Si, Sn–vacancy defect pair (Sn_Si–V_Si), charge -1, spin 1/2, about C2h symmetry, nucleus: Si with 3 Si at 2.34 to 2.40 Å and 1 Sn at 2.81 Å, 3.8 Å from the atom with the most spin, mean of 2 alike
functional: DD-PBE0 on HSE06 geometries
remark: sensitive to the k-mesh; rough, as it's sensitive to the k-mesh; the isotropic part lacks core polarization
Si-29 contact hyperfine constant: 44.5 MHz
anisotropic ²⁹Si hyperfine constant b (A∥ = a + 2b): 3.38 MHz

alpha-quartz SiO2 in P3221, No. 154, C–N defect pair (C_O–N_O), charge 0, spin 1/2, about C1 symmetry, nucleus: Si with 3 O at 1.62 to 1.64 Å and 1 C at 1.86 Å, 1.86 Å from the atom with the most spin
functional: DD-PBE0 on HSE06 geometries
remark: the isotropic part lacks core polarization
Si-29 contact hyperfine constant: 51.3 MHz
anisotropic ²⁹Si hyperfine constant b (A∥ = a + 2b): -1.74 MHz

4H-SiC in P63mc, No. 186, substitutional Mn on the Si site (Mn_Si), 4H polytype, charge -1, spin 2, on the quasi-cubic site of Si, about Cs symmetry, nucleus: Si with 4 C at 1.83 to 1.90 Å, 3.09 Å from the atom with the most spin, mean of 2 alike, the lower in isotropic coupling's size of 2 such
functional: HSE06 hybrid DFT
remark: the isotropic part lacks core polarization
Si-29 contact hyperfine constant: -5.83 MHz
anisotropic ²⁹Si hyperfine constant b (A∥ = a + 2b): -0.56 MHz

beta-Si3N4 in P63/m, No. 176, C–Ge defect pair (C_N–Ge_Si), charge 0, spin 1/2, on the N site with 3 Si at a mean 1.73 Å, about Cs symmetry, nucleus: Si with 4 N at 1.72 to 1.75 Å, 3.45 Å from the atom with the most spin, mean of 2 alike
functional: PBEsol on HSE06 geometries
remark: the isotropic part lacks core polarization
Si-29 contact hyperfine constant: 2.62 MHz
anisotropic ²⁹Si hyperfine constant b (A∥ = a + 2b): -0.47 MHz

zinc blende SiGe in F-43m, No. 216, vacancy–vacancy defect pair (V_Ge–V_Si), an ordered alloy, charge +1, spin 1/2, about Cs symmetry, nucleus: Si with 4 Ge at 2.40 Å, 11.74 Å from the atom with the most spin
functional: HSE06 hybrid DFT
remark: rough, as it's sensitive to the k-mesh; the isotropic part lacks core polarization
Si-29 contact hyperfine constant: -9.82 MHz
anisotropic ²⁹Si hyperfine constant b (A∥ = a + 2b): -0.78 MHz

Si2N2O in Cmc21, No. 36, F–vacancy defect pair (F_O–V_Si), charge -1, spin 1, about C1 symmetry, nucleus: Si with 1 O at 1.62 Å and 3 N at 1.69 to 1.74 Å, 3.41 Å from the atom with the most spin
functional: DD-PBE0 on HSE06 geometries
remark: the isotropic part lacks core polarization
Si-29 contact hyperfine constant: 18.0 MHz
anisotropic ²⁹Si hyperfine constant b (A∥ = a + 2b): -0.96 MHz